Computed values

formula	symmetry	system	functional	remark	result
wurtzite ZnO (0001) slab model (space group P63mc, 6 cation layers, no substrate)	-	2×2 slab model with a 36 Å² cross section, F⁻/H⁺ added to the positive/negative side, 4 per side	r2SCAN+rVV10	not checked against measurements; the relaxation didn't fully converge; unsure, as the film's gap is nearly or fully closed in r2SCAN+rVV10; without spin, though a triplet is lower in r2SCAN+rVV10; some molecules are loosely bound and turn easily; sensitive to the arrangement of H	vacuum level difference between the polar faces (positive minus negative) 4.64 eV
InP	F-43m	Si on P's site at the P core of the Lomer edge dislocation, Burgers vector 1/2⟨110⟩, line along ⟨110⟩, glide plane (001), core structure: 5/7 ring, one defect per 16.7 Å of line	r2SCAN meta-GGA	not checked against measurements; the crystal between the cell's cores is strongly sheared	(0/-1) transition level above the bulk valence band maximum for the defect in bulk material 0.08 eV